Relaxed structures from a DFT study of P on C's site at the Si core of the basal 90° Shockley partial in SiC (P63mc)

They can include metastable forms and reference structures, such as a clean host or a free molecule. Learned potentials proposed many of the starting structures, and made any amorphous part.

The defect in the dipole's cell (C447PSi448, charge +1), relaxed in r2SCAN:
896
Lattice="19.5527 -20.1928 -1.5565 17.7566 20.1928 1.5522 0 0 12.3107" pbc="T T T"
Si 8.973 -2.389 -0.185
C 8.888 -5.506 -0.063
C 17.579 -17.967 -0.014
Si 19.37 -17.348 -0.01
C 19.454 -15.452 -0.011
Si 15.935 -14.797 -0.012
Si 21.242 -14.833 -0.015
C 15.965 -12.906 -0.013
C 21.282 -12.925 -0.015
Si 14.199 -12.275 -0.013
Si 19.509 -12.289 -0.013
Si 24.86 -12.311 -0.023
C 14.194 -10.401 -0.016
C 19.516 -10.393 -0.011
C 24.873 -10.394 -0.018
Si 12.42 -9.789 -0.016
Si 17.732 -9.762 -0.014
Si 23.088 -9.751 -0.044
Si 28.453 -9.758 -0.021
C 12.407 -7.916 -0.02
C 17.717 -7.869 -0.01
C 23.078 -7.839 -0.015
C 28.45 -7.828 -0.01
Si 8.88 -7.355 -0.035
Si 14.163 -7.279 -0.014
Si 19.483 -7.231 -0.013
Si 24.865 -7.189 -0.012
Si 30.243 -7.202 -0.018
C 14.126 -5.403 -0.01
C 19.433 -5.344 -0.009
C 24.831 -5.28 -0.004
C 30.265 -5.286 -0.021
Si 10.641 -4.887 -0.019
Si 5.409 -4.817 -0.021
Si 15.868 -4.743 -0.008
Si 21.196 -4.691 -0.013
Si 32.086 -4.688 -0.012
Si 26.623 -4.611 0.03
C 10.652 -3.056 -0.009
C 5.492 -2.931 -0.019
C 15.77 -2.854 0
C 21.082 -2.801 -0.012
C 32.166 -2.782 -0.016
Si 13.985 -2.251 0.003
Si 3.792 -2.245 0.011
Si 19.262 -2.189 -0.007
Si 24.643 -2.108 0.011
Si 30.379 -2.105 -0.029
C 13.783 -0.365 0.027
C 19.054 -0.307 -0.003
C 36.013 -0.305 -0.006
C 26.565 -2.68 0.092
C 4.057 -0.353 0.071
Si 5.934 0.236 0.123
Si 11.99 0.229 0.07
Si 27.17 0.54 0.37
Si 9.405 0.202 1.201
C 8.072 -3.031 1.363
Si 25.079 0.538 1.404
C 8.969 2.094 1.412
C 20.232 -17.987 1.532
C 22.123 -15.484 1.52
C 16.803 -15.434 1.526
Si 23.923 -14.865 1.519
Si 18.578 -14.815 1.523
C 13.323 -12.882 1.527
C 18.617 -12.914 1.524
C 23.956 -12.944 1.52
Si 16.846 -12.283 1.523
Si 22.184 -12.307 1.515
C 11.545 -10.41 1.526
C 16.837 -10.399 1.514
C 22.191 -10.393 1.482
C 27.565 -10.409 1.514
Si 9.768 -9.808 1.523
Si 15.066 -9.774 1.521
Si 20.4 -9.746 1.519
Si 25.805 -9.749 1.502
C 9.762 -7.944 1.511
C 15.056 -7.891 1.524
C 20.391 -7.849 1.531
C 25.773 -7.826 1.525
Si 11.524 -7.324 1.525
Si 16.812 -7.249 1.524
Si 22.162 -7.194 1.51
Si 27.562 -7.18 1.532
C 6.256 -5.459 1.516
C 11.506 -5.464 1.529
C 16.768 -5.366 1.53
C 22.116 -5.313 1.526
C 27.561 -5.262 1.546
Si 8.028 -4.88 1.457
Si 13.237 -4.785 1.529
Si 18.518 -4.713 1.527
Si 23.895 -4.662 1.53
Si 29.391 -4.651 1.532
C 2.89 -2.875 1.541
C 13.165 -2.895 1.541
C 18.409 -2.824 1.532
C 23.775 -2.773 1.535
C 29.457 -2.755 1.533
Si 6.373 -2.364 1.526
Si 11.394 -2.311 1.526
Si 16.605 -2.211 1.54
Si 21.937 -2.166 1.532
Si 33.12 -2.173 1.527
C 21.691 -0.288 1.53
C 33.362 -0.281 1.5
Si 19.892 0.333 1.54
Si 35.163 0.333 1.524
Si 29.928 0.397 1.524
C 3.357 2.185 1.548
C 14.382 2.179 1.55
C 19.724 2.223 1.542
Si 5.185 2.788 1.543
Si 10.754 2.756 1.515
Si 16.153 2.823 1.545
Si 21.468 2.868 1.54
Si 31.857 2.894 1.543
C 5.251 4.693 1.534
C 10.69 4.659 1.53
C 16.068 4.713 1.542
C 21.396 4.751 1.545
C 31.919 4.78 1.543
Si 7.061 5.304 1.507
Si 12.472 5.316 1.539
Si 17.838 5.356 1.542
Si 28.424 5.459 1.548
C 7.081 7.23 1.526
C 12.447 7.227 1.54
C 17.799 7.251 1.543
C 23.118 7.283 1.547
C 28.424 7.322 1.543
Si 10.662 7.854 1.536
Si 16.015 7.87 1.543
Si 21.341 7.887 1.544
Si 26.648 7.915 1.548
C 10.67 9.773 1.539
C 16.01 9.764 1.544
C 21.329 9.764 1.542
C 26.641 9.776 1.538
Si 14.235 10.402 1.544
Si 19.559 10.395 1.543
Si 24.865 10.382 1.54
C 24.864 12.249 1.535
C 14.255 12.309 1.547
C 19.572 12.285 1.544
Si 16.044 12.929 1.547
Si 21.347 12.896 1.542
C 16.098 14.823 1.549
C 21.39 14.777 1.543
Si 17.894 15.447 1.549
Si 27.665 -2.087 1.607
C 11.154 -0.421 1.592
C 1.346 -0.322 1.55
C 16.39 -0.328 1.558
Si 3.154 0.292 1.566
Si 14.568 0.287 1.583
C 30.083 2.29 1.558
C 24.91 2.388 1.551
Si 26.662 2.993 1.602
C 26.664 4.848 1.574
Si 23.146 5.405 1.551
C 18.006 17.343 1.555
Si 16.259 17.992 1.552
C 28.158 -0.236 1.736
C 6.746 -0.528 1.757
C 8.276 -0.529 2.47
Si 23.207 -9.668 2.864
Si 8.807 -2.36 2.905
Si 21.227 -14.87 3.044
C 21.263 -12.969 3.036
Si 24.867 -12.324 3.047
C 19.472 -10.395 3.04
C 24.916 -10.398 3.038
Si 17.696 -9.763 3.046
C 23.094 -7.802 3.041
Si 8.88 -7.341 3.045
C 8.877 -5.481 3.02
Si 10.615 -4.832 3.049
Si 24.684 -2.112 3.044
C 24.409 -0.233 3.001
C 30.821 -0.247 3.014
Si 22.553 0.365 3.049
Si 7.945 2.714 2.97
C 7.958 4.64 3.024
C 17.572 -17.97 3.065
Si 19.361 -17.357 3.068
C 19.442 -15.464 3.065
Si 15.946 -14.784 3.066
C 15.973 -12.897 3.066
Si 14.202 -12.277 3.067
Si 19.494 -12.299 3.064
C 14.199 -10.403 3.065
Si 12.423 -9.794 3.064
Si 28.446 -9.756 3.063
C 12.414 -7.926 3.059
C 17.709 -7.869 3.064
C 28.447 -7.827 3.074
Si 14.165 -7.28 3.062
Si 19.468 -7.211 3.054
Si 24.883 -7.168 3.061
Si 30.242 -7.202 3.075
C 14.13 -5.404 3.064
C 19.427 -5.335 3.066
C 24.839 -5.272 3.067
C 30.266 -5.286 3.084
Si 5.409 -4.822 3.065
Si 15.868 -4.741 3.07
Si 21.196 -4.697 3.068
Si 32.093 -4.696 3.074
Si 26.631 -4.607 3.075
C 5.497 -2.945 3.073
C 10.574 -2.937 3.056
C 15.768 -2.85 3.077
C 21.079 -2.81 3.071
C 32.185 -2.801 3.078
C 26.575 -2.68 3.079
Si 3.786 -2.255 3.08
Si 13.976 -2.245 3.085
Si 19.26 -2.192 3.073
Si 30.416 -2.109 3.07
C 3.974 -0.356 3.109
C 13.698 -0.364 3.14
C 19.045 -0.311 3.072
C 36.002 -0.305 3.075
Si 5.767 0.231 3.144
Si 0.505 0.313 3.092
Si 17.245 0.315 3.085
Si 32.565 0.36 3.052
C 6.072 2.123 3.064
C 11.662 2.12 3.086
C 17.07 2.206 3.082
C 22.354 2.249 3.081
C 32.71 2.255 3.076
C 27.526 2.379 3.148
Si 2.49 2.813 3.088
Si 13.454 2.783 3.089
Si 18.824 2.846 3.079
Si 24.07 2.932 3.101
Si 34.483 2.867 3.076
Si 29.276 3 3.093
C 13.378 4.682 3.08
C 18.741 4.731 3.081
C 24.03 4.802 3.101
C 29.299 4.852 3.082
Si 9.764 5.277 3.064
Si 15.158 5.336 3.082
Si 20.5 5.375 3.082
Si 25.781 5.446 3.107
Si 31.067 5.436 3.081
C 9.764 7.207 3.074
C 15.123 7.239 3.082
C 20.463 7.262 3.083
C 25.769 7.311 3.091
Si 7.99 7.861 3.066
Si 13.337 7.861 3.081
Si 18.684 7.878 3.082
Si 23.992 7.903 3.086
Si 29.306 7.919 3.082
C 13.336 9.768 3.083
C 18.673 9.764 3.082
C 23.982 9.769 3.08
Si 11.562 10.421 3.081
Si 16.901 10.398 3.083
Si 22.21 10.389 3.081
C 11.573 12.345 3.085
C 16.92 12.296 3.084
C 22.216 12.268 3.08
Si 18.701 12.916 3.084
Si 23.989 12.865 3.074
Si 13.372 12.952 3.084
C 18.755 14.805 3.087
C 13.415 14.852 3.085
Si 20.54 15.423 3.084
Si 15.226 15.466 3.087
C 15.33 17.365 3.088
Si 18.913 17.974 3.094
Si 11.819 0.22 3.187
Si 27.876 0.567 3.442
Si 8.339 0.209 4.293
C 8.058 -3.009 4.496
Si 29.971 0.541 4.473
C 8.797 2.079 4.502
C 20.23 -17.985 4.607
C 22.12 -15.469 4.603
C 16.801 -15.437 4.606
Si 23.947 -14.898 4.596
Si 18.578 -14.821 4.607
C 23.989 -12.989 4.597
C 13.32 -12.889 4.607
C 18.618 -12.918 4.606
Si 22.177 -12.583 4.602
Si 16.846 -12.282 4.607
C 11.545 -10.41 4.603
C 16.847 -10.395 4.606
P 22.192 -10.419 4.604
C 27.546 -10.407 4.599
Si 9.768 -9.809 4.598
Si 15.068 -9.772 4.605
Si 20.169 -9.675 4.606
Si 25.779 -9.737 4.603
C 9.763 -7.946 4.584
C 15.055 -7.889 4.604
C 20.36 -7.817 4.607
C 25.763 -7.816 4.607
Si 11.524 -7.322 4.589
Si 16.812 -7.249 4.606
Si 22.169 -7.221 4.607
Si 27.556 -7.169 4.613
C 6.257 -5.465 4.597
C 11.505 -5.458 4.582
C 16.768 -5.366 4.609
C 22.125 -5.327 4.608
C 27.539 -5.238 4.625
Si 8.02 -4.871 4.556
Si 13.244 -4.796 4.603
Si 18.518 -4.713 4.61
Si 23.906 -4.658 4.607
Si 29.346 -4.599 4.609
C 2.892 -2.87 4.621
C 13.18 -2.917 4.613
C 18.408 -2.826 4.613
C 23.808 -2.761 4.599
C 29.34 -2.627 4.605
Si 11.413 -2.364 4.626
Si 6.377 -2.305 4.608
Si 16.607 -2.211 4.617
Si 21.948 -2.164 4.603
Si 33.13 -2.175 4.609
C 1.361 -0.322 4.64
C 16.404 -0.328 4.624
C 21.692 -0.288 4.58
C 33.362 -0.283 4.607
Si 14.593 0.289 4.64
Si 19.89 0.333 4.602
Si 35.159 0.331 4.617
Si 25.119 0.392 4.6
C 3.369 2.181 4.633
C 14.397 2.181 4.623
C 19.719 2.222 4.617
C 24.958 2.287 4.632
C 30.14 2.392 4.621
Si 10.685 2.683 4.599
Si 5.207 2.764 4.623
Si 16.161 2.826 4.621
Si 21.462 2.868 4.617
Si 31.89 2.936 4.617
C 10.656 4.619 4.61
C 5.264 4.67 4.608
C 16.072 4.715 4.62
C 21.393 4.752 4.621
C 26.662 4.834 4.649
C 31.939 4.809 4.619
Si 7.072 5.287 4.585
Si 12.455 5.296 4.616
Si 17.841 5.357 4.62
Si 23.14 5.417 4.627
Si 28.424 5.448 4.631
C 7.087 7.22 4.601
C 12.438 7.216 4.618
C 17.8 7.251 4.62
C 23.114 7.29 4.624
C 28.424 7.316 4.623
Si 10.658 7.855 4.614
Si 16.016 7.87 4.62
Si 21.339 7.89 4.622
Si 26.649 7.914 4.626
C 10.665 9.774 4.619
C 16.009 9.765 4.621
C 21.327 9.766 4.62
C 26.641 9.774 4.616
Si 14.234 10.405 4.621
Si 19.558 10.395 4.621
Si 24.866 10.383 4.617
C 14.254 12.312 4.623
C 19.571 12.285 4.622
C 24.866 12.253 4.612
Si 16.044 12.929 4.623
Si 21.347 12.895 4.62
C 16.097 14.824 4.625
C 21.389 14.776 4.621
Si 17.894 15.448 4.626
C 18.005 17.346 4.632
Si 16.255 17.991 4.629
Si 27.384 -2.057 4.674
C 6.594 -0.408 4.687
Si 3.181 0.287 4.667
Si 26.668 2.975 4.675
C 11.023 -0.534 4.836
C 26.894 -0.228 4.798
C 9.481 -0.556 5.513
Si 8.973 -2.389 5.97
C 17.576 -17.971 6.142
Si 19.365 -17.358 6.147
C 19.445 -15.465 6.147
Si 15.935 -14.797 6.145
C 15.966 -12.905 6.145
Si 14.199 -12.274 6.144
Si 19.496 -12.299 6.145
Si 24.865 -12.321 6.146
C 14.197 -10.401 6.144
Si 12.42 -9.789 6.142
Si 28.446 -9.757 6.141
C 12.407 -7.916 6.137
C 17.71 -7.868 6.149
C 28.447 -7.828 6.147
Si 8.88 -7.355 6.12
Si 14.163 -7.279 6.144
Si 30.242 -7.202 6.139
C 8.889 -5.506 6.092
C 14.126 -5.403 6.147
C 30.264 -5.286 6.135
Si 10.642 -4.887 6.136
Si 5.409 -4.817 6.134
Si 15.868 -4.743 6.15
Si 21.198 -4.695 6.148
Si 32.086 -4.688 6.144
C 10.652 -3.056 6.146
C 5.491 -2.93 6.137
C 21.085 -2.805 6.144
C 32.166 -2.783 6.139
Si 30.379 -2.105 6.127
C 24.233 -0.257 6.103
C 36.012 -0.307 6.15
C 30.644 -0.214 6.079
Si 22.489 0.356 6.129
Si 32.498 0.37 6.124
C 11.689 2.121 6.142
Si 7.955 2.717 6.09
C 7.96 4.643 6.125
Si 9.764 5.281 6.144
Si 7.985 7.863 6.146
Si 21.229 -14.87 6.166
C 21.265 -12.97 6.17
C 19.473 -10.395 6.17
C 24.914 -10.396 6.166
Si 17.696 -9.761 6.165
C 23.093 -7.801 6.173
Si 19.469 -7.21 6.16
Si 24.882 -7.166 6.154
C 19.429 -5.333 6.152
C 24.837 -5.269 6.154
Si 26.628 -4.605 6.187
C 15.771 -2.854 6.156
C 26.567 -2.676 6.247
Si 13.985 -2.252 6.158
Si 3.791 -2.245 6.166
Si 19.262 -2.19 6.15
Si 24.643 -2.108 6.168
C 4.056 -0.352 6.226
C 13.783 -0.365 6.182
C 19.054 -0.308 6.153
Si 11.99 0.229 6.226
Si 0.5 0.313 6.167
Si 17.239 0.315 6.166
C 6.101 2.133 6.183
C 17.067 2.206 6.162
C 22.345 2.249 6.152
C 32.697 2.256 6.155
C 27.514 2.356 6.227
Si 2.485 2.817 6.167
Si 13.466 2.795 6.153
Si 18.824 2.843 6.159
Si 24.065 2.937 6.154
Si 29.268 2.948 6.176
Si 34.479 2.863 6.158
C 13.383 4.689 6.155
C 18.74 4.73 6.159
C 24.027 4.804 6.159
C 29.292 4.821 6.169
Si 15.161 5.339 6.156
Si 20.5 5.373 6.161
Si 25.781 5.443 6.181
Si 31.06 5.425 6.16
C 9.761 7.212 6.152
C 15.125 7.24 6.158
C 20.463 7.262 6.161
C 25.768 7.31 6.167
Si 13.338 7.86 6.156
Si 18.684 7.878 6.16
Si 23.992 7.903 6.163
Si 29.306 7.92 6.16
C 13.338 9.765 6.158
C 18.673 9.764 6.16
C 23.983 9.769 6.157
Si 11.563 10.416 6.159
Si 16.901 10.398 6.16
Si 22.21 10.388 6.158
C 11.578 12.333 6.163
C 16.92 12.297 6.162
C 22.217 12.268 6.158
Si 13.374 12.949 6.164
Si 18.701 12.916 6.162
Si 23.99 12.863 6.153
C 13.42 14.848 6.167
C 18.755 14.807 6.164
Si 20.54 15.426 6.163
Si 15.228 15.465 6.166
C 15.337 17.363 6.169
Si 18.915 17.974 6.174
Si 23.206 -9.667 6.346
Si 5.934 0.234 6.278
Si 27.171 0.54 6.526
Si 9.405 0.201 7.357
C 8.072 -3.031 7.518
Si 8.028 -4.88 7.612
Si 25.079 0.538 7.56
C 8.968 2.094 7.569
C 20.232 -17.987 7.689
C 22.123 -15.484 7.693
C 16.803 -15.434 7.683
Si 23.923 -14.864 7.679
Si 18.578 -14.815 7.686
C 13.323 -12.882 7.684
C 18.617 -12.914 7.684
C 23.956 -12.944 7.678
Si 16.846 -12.283 7.685
Si 22.184 -12.307 7.691
C 11.545 -10.41 7.682
C 16.837 -10.399 7.695
C 22.19 -10.393 7.727
C 27.565 -10.409 7.686
Si 9.768 -9.808 7.679
Si 15.066 -9.774 7.688
Si 20.4 -9.746 7.692
Si 25.805 -9.749 7.703
C 9.762 -7.944 7.667
C 15.056 -7.891 7.682
C 20.391 -7.849 7.683
C 25.773 -7.826 7.689
Si 11.524 -7.324 7.681
Si 16.812 -7.249 7.689
Si 22.162 -7.194 7.704
Si 27.562 -7.18 7.692
C 6.256 -5.459 7.671
C 11.506 -5.464 7.684
C 16.768 -5.366 7.688
C 22.116 -5.313 7.692
C 27.561 -5.262 7.703
Si 13.237 -4.785 7.685
Si 18.518 -4.713 7.692
Si 23.895 -4.662 7.692
Si 29.391 -4.651 7.689
C 2.89 -2.875 7.697
C 13.165 -2.895 7.697
C 18.409 -2.825 7.691
C 23.775 -2.773 7.692
C 29.457 -2.756 7.689
Si 6.373 -2.364 7.682
Si 11.394 -2.311 7.681
Si 16.605 -2.211 7.697
Si 21.937 -2.167 7.689
Si 33.12 -2.174 7.683
C 11.154 -0.421 7.747
C 1.346 -0.322 7.707
C 16.39 -0.328 7.714
C 21.692 -0.288 7.685
C 33.361 -0.282 7.656
Si 3.153 0.292 7.723
Si 14.568 0.287 7.738
Si 19.892 0.333 7.696
Si 35.161 0.33 7.68
Si 29.928 0.397 7.679
C 3.355 2.186 7.707
C 14.381 2.179 7.705
C 19.724 2.223 7.697
C 30.083 2.29 7.714
C 24.91 2.388 7.707
Si 5.187 2.78 7.703
Si 10.754 2.756 7.67
Si 16.153 2.823 7.701
Si 21.468 2.868 7.695
Si 31.857 2.894 7.699
C 5.257 4.68 7.698
C 10.689 4.66 7.686
C 16.068 4.713 7.697
C 21.396 4.751 7.7
C 26.664 4.848 7.729
C 31.919 4.78 7.698
Si 7.065 5.301 7.666
Si 12.472 5.316 7.694
Si 17.838 5.356 7.698
Si 23.146 5.405 7.706
Si 28.424 5.459 7.703
C 7.084 7.228 7.684
C 12.446 7.227 7.696
C 17.799 7.251 7.698
C 23.118 7.283 7.702
C 28.424 7.323 7.698
Si 10.66 7.854 7.693
Si 16.015 7.87 7.698
Si 21.341 7.887 7.699
Si 26.648 7.916 7.703
C 10.665 9.773 7.697
C 16.009 9.764 7.699
C 21.329 9.764 7.697
C 26.641 9.776 7.694
Si 14.234 10.402 7.699
Si 19.559 10.395 7.698
Si 24.865 10.382 7.695
C 24.865 12.249 7.69
C 14.254 12.309 7.702
C 19.572 12.285 7.7
Si 16.044 12.928 7.702
Si 21.348 12.896 7.697
C 16.098 14.823 7.704
C 21.39 14.778 7.698
Si 17.894 15.446 7.705
C 18.006 17.343 7.711
Si 16.258 17.991 7.707
Si 27.665 -2.087 7.764
Si 26.662 2.993 7.757
C 6.746 -0.528 7.914
C 28.157 -0.236 7.892
C 8.276 -0.529 8.626
Si 8.807 -2.36 9.061
Si 7.945 2.714 9.128
C 17.575 -17.966 9.221
Si 19.366 -17.347 9.225
C 19.451 -15.451 9.223
Si 15.945 -14.784 9.223
Si 21.24 -14.831 9.224
C 15.972 -12.899 9.224
C 21.281 -12.924 9.221
Si 14.202 -12.277 9.225
Si 19.507 -12.289 9.222
Si 24.862 -12.313 9.217
C 14.196 -10.404 9.226
C 19.515 -10.394 9.222
C 24.874 -10.396 9.223
Si 12.422 -9.794 9.221
Si 17.731 -9.763 9.225
Si 28.453 -9.757 9.225
C 12.413 -7.926 9.215
C 17.716 -7.871 9.223
C 23.078 -7.839 9.228
C 28.45 -7.828 9.231
Si 8.88 -7.341 9.201
Si 14.165 -7.28 9.22
Si 19.482 -7.232 9.227
Si 24.865 -7.19 9.227
Si 30.243 -7.202 9.232
C 8.877 -5.481 9.175
C 14.129 -5.404 9.22
C 19.431 -5.345 9.227
C 24.833 -5.284 9.225
C 30.267 -5.286 9.24
Si 5.409 -4.823 9.22
Si 10.615 -4.832 9.204
Si 15.867 -4.741 9.227
Si 21.194 -4.693 9.229
Si 32.093 -4.695 9.23
Si 26.626 -4.614 9.232
C 5.497 -2.945 9.228
C 10.574 -2.937 9.211
C 15.767 -2.85 9.233
C 21.076 -2.806 9.227
C 32.185 -2.801 9.234
C 26.573 -2.684 9.234
Si 3.786 -2.255 9.236
Si 13.976 -2.245 9.241
Si 19.259 -2.19 9.23
Si 24.684 -2.112 9.201
Si 30.416 -2.109 9.226
C 19.044 -0.31 9.228
C 36.002 -0.305 9.231
C 24.409 -0.233 9.157
C 30.821 -0.247 9.17
Si 0.505 0.313 9.249
Si 17.245 0.315 9.241
Si 22.553 0.365 9.204
Si 32.565 0.36 9.207
C 6.072 2.123 9.225
C 11.662 2.12 9.241
C 17.07 2.207 9.237
C 22.354 2.249 9.236
C 32.71 2.255 9.232
Si 13.454 2.783 9.245
Si 18.824 2.846 9.234
Si 34.483 2.867 9.232
Si 29.276 3 9.248
C 7.958 4.64 9.183
C 13.378 4.682 9.236
C 18.741 4.731 9.236
C 29.299 4.852 9.238
Si 9.764 5.277 9.221
Si 15.158 5.336 9.237
Si 20.5 5.375 9.238
Si 31.067 5.436 9.237
C 9.764 7.207 9.231
C 15.123 7.239 9.237
C 20.463 7.262 9.238
C 25.769 7.311 9.246
Si 7.99 7.862 9.228
Si 13.337 7.861 9.237
Si 18.684 7.878 9.237
Si 23.992 7.903 9.241
Si 29.306 7.919 9.238
C 13.336 9.768 9.238
C 18.673 9.764 9.237
C 23.982 9.769 9.235
Si 11.562 10.421 9.237
Si 16.901 10.398 9.238
Si 22.21 10.389 9.236
C 11.573 12.345 9.24
C 16.92 12.296 9.24
C 22.216 12.268 9.235
Si 18.701 12.916 9.239
Si 23.989 12.866 9.229
Si 13.372 12.952 9.239
C 18.755 14.805 9.242
C 13.415 14.852 9.241
Si 20.54 15.423 9.24
Si 15.226 15.466 9.242
C 15.33 17.365 9.244
Si 23.089 -9.751 9.253
C 3.974 -0.356 9.266
C 13.698 -0.364 9.295
Si 5.767 0.232 9.303
Si 11.819 0.22 9.342
C 27.526 2.378 9.304
Si 2.49 2.813 9.253
Si 24.07 2.932 9.256
C 24.03 4.802 9.256
Si 25.781 5.446 9.262
Si 18.913 17.973 9.25
Si 27.876 0.567 9.598
Si 8.339 0.21 10.448
Si 29.971 0.541 10.628
C 9.762 -7.946 10.739
Si 11.523 -7.322 10.745
C 11.504 -5.458 10.737
Si 8.02 -4.871 10.711
C 8.058 -3.01 10.651
C 21.692 -0.287 10.735
C 8.797 2.079 10.659
Si 7.068 5.291 10.743
C 20.232 -17.982 10.762
C 22.121 -15.469 10.759
C 16.803 -15.435 10.761
Si 23.921 -14.855 10.752
Si 18.581 -14.812 10.762
C 13.319 -12.89 10.762
C 18.621 -12.913 10.761
C 23.954 -12.939 10.752
Si 16.851 -12.281 10.762
Si 22.179 -12.3 10.757
C 11.543 -10.411 10.758
C 16.854 -10.397 10.762
C 22.186 -10.397 10.76
C 27.549 -10.408 10.755
Si 9.767 -9.809 10.754
Si 15.075 -9.773 10.76
Si 20.403 -9.756 10.761
Si 25.775 -9.749 10.758
C 15.058 -7.889 10.759
C 20.392 -7.855 10.762
C 25.767 -7.826 10.763
Si 16.816 -7.251 10.762
Si 22.167 -7.21 10.762
Si 27.553 -7.173 10.768
C 6.257 -5.465 10.752
C 16.768 -5.367 10.764
C 22.123 -5.316 10.764
C 27.538 -5.24 10.781
Si 13.243 -4.795 10.758
Si 18.519 -4.718 10.765
Si 23.904 -4.66 10.762
Si 29.344 -4.6 10.765
C 2.892 -2.87 10.777
C 13.179 -2.916 10.768
C 18.408 -2.828 10.768
C 23.808 -2.76 10.754
C 29.339 -2.628 10.761
Si 11.412 -2.364 10.781
Si 6.377 -2.305 10.764
Si 16.607 -2.212 10.772
Si 21.948 -2.163 10.758
Si 33.131 -2.174 10.764
Si 27.382 -2.06 10.829
C 6.595 -0.408 10.844
C 1.361 -0.322 10.797
C 16.404 -0.328 10.779
C 33.363 -0.282 10.762
Si 3.182 0.288 10.824
Si 14.593 0.289 10.796
Si 19.89 0.334 10.757
Si 35.161 0.334 10.773
Si 25.119 0.391 10.755
C 3.371 2.179 10.792
C 14.397 2.181 10.778
C 19.719 2.223 10.772
C 24.957 2.287 10.788
C 30.14 2.392 10.777
Si 10.685 2.683 10.754
Si 5.205 2.774 10.784
Si 16.161 2.827 10.776
Si 21.462 2.868 10.772
Si 31.89 2.936 10.773
Si 26.668 2.975 10.831
C 10.657 4.619 10.766
C 5.258 4.683 10.772
C 16.072 4.715 10.775
C 21.393 4.752 10.776
C 26.662 4.835 10.804
C 31.938 4.809 10.774
Si 12.455 5.296 10.772
Si 17.841 5.357 10.775
Si 23.14 5.417 10.782
Si 28.424 5.448 10.786
C 7.084 7.222 10.76
C 12.439 7.216 10.773
C 17.8 7.251 10.776
C 23.114 7.29 10.779
C 28.424 7.316 10.778
Si 10.66 7.855 10.771
Si 16.016 7.87 10.775
Si 21.339 7.89 10.777
Si 26.649 7.914 10.782
C 10.669 9.774 10.776
C 16.01 9.765 10.776
C 21.327 9.766 10.775
C 26.641 9.774 10.771
Si 14.235 10.405 10.776
Si 19.558 10.395 10.776
Si 24.866 10.383 10.772
C 14.254 12.312 10.778
C 19.571 12.285 10.777
C 24.865 12.253 10.767
Si 16.044 12.929 10.778
Si 21.346 12.895 10.775
C 16.098 14.824 10.781
C 21.389 14.776 10.777
Si 17.894 15.448 10.782
C 18.005 17.346 10.788
Si 16.255 17.991 10.785
C 11.023 -0.534 10.991
C 26.894 -0.23 10.954
C 9.482 -0.556 11.669
C 30.644 -0.214 12.235
Si 7.955 2.719 12.246
C 24.233 -0.257 12.259
Si 0.501 0.317 12.323
Si 17.239 0.315 12.321
Si 22.489 0.356 12.285
Si 32.498 0.371 12.28
C 6.101 2.135 12.339
C 11.689 2.121 12.297
C 17.067 2.206 12.318
C 22.345 2.249 12.307
C 32.699 2.257 12.311
Si 2.486 2.825 12.322
Si 13.466 2.795 12.308
Si 18.824 2.843 12.314
Si 24.065 2.937 12.31
Si 29.267 2.948 12.331
Si 34.48 2.865 12.313
C 7.96 4.644 12.281
C 13.383 4.688 12.311
C 18.741 4.73 12.315
C 24.027 4.804 12.314
C 29.291 4.82 12.324
Si 9.763 5.282 12.3
Si 15.162 5.339 12.312
Si 20.5 5.374 12.316
Si 25.781 5.444 12.336
Si 31.06 5.425 12.315
C 9.763 7.211 12.307
C 15.126 7.24 12.313
C 20.463 7.262 12.316
C 25.768 7.31 12.323
Si 7.986 7.863 12.302
Si 13.339 7.86 12.311
Si 18.684 7.878 12.315
Si 23.992 7.903 12.318
Si 29.306 7.92 12.315
C 13.341 9.765 12.313
C 18.673 9.764 12.315
C 23.982 9.769 12.312
Si 11.568 10.416 12.314
Si 16.901 10.398 12.316
Si 22.21 10.388 12.314
C 11.58 12.333 12.318
C 16.92 12.297 12.317
C 22.216 12.268 12.313
Si 13.375 12.95 12.319
Si 18.701 12.916 12.317
Si 23.99 12.863 12.308
C 13.421 14.848 12.323
C 18.755 14.807 12.319
Si 20.54 15.425 12.318
Si 15.229 15.465 12.321
C 15.337 17.363 12.325
Si 18.915 17.974 12.33
C 27.514 2.356 12.382
